Relaxed structures from a DFT study of the aqueous cleavage of the Si-N bond of SiF3-NHSiH3 (a cluster model of silicon nitride) by OH⁻; no further explicit waters

They can include metastable forms and fragments. Learned potentials proposed many of the starting structures.

The reactants' complex (3 F, 5 H, 1 N, 1 O and 2 Si atoms, charge -1, singlet), relaxed in B3LYP-D4 in a continuum of water:
12
pbc="F F F"
F 2.367 0.685 -1.06
Si 0.879 0.155 -1.406
F 0.439 1.162 -2.597
F 1.193 -1.197 -2.243
N -0.085 0.036 -0.123
Si -1.661 -0.436 0.223
O 1.184 0.831 2.2
H 0.736 0.531 1.354
H -1.878 -0.527 1.697
H -2.045 -1.775 -0.329
H -2.711 0.508 -0.279
H 1.581 0.026 2.563

The products' complex (3 F, 5 H, 1 N, 1 O and 2 Si atoms, charge -1, singlet), relaxed in B3LYP-D4 in a continuum of water:
12
pbc="F F F"
F 0.843 -1.643 -2.204
Si -0.632 -1.075 -1.865
F -0.928 -1.74 -0.421
F -1.567 -1.958 -2.845
N -0.01 1.612 0.715
Si 0.819 0.457 1.683
O -0.805 0.457 -1.947
H -0.654 2.265 1.159
H 1.716 -0.318 0.789
H -0.036 -0.522 2.418
H 1.628 1.164 2.71
H -0.374 1.299 -0.194

An intermediate (3 F, 5 H, 1 N, 1 O and 2 Si atoms, charge -1, singlet), relaxed in B3LYP-D4 in a continuum of water:
12
pbc="F F F"
F -0.164 -0.251 1.678
Si 1.054 0.085 0.512
F 2.3 0.452 -0.623
F 1.541 1.374 1.425
N -0.165 0.301 -0.694
Si -1.871 0.133 -0.508
O 1.787 -1.373 0.904
H 0.163 0.546 -1.626
H -2.467 1.095 0.456
H -2.294 -1.229 -0.088
H -2.483 0.399 -1.84
H 2.599 -1.531 0.403
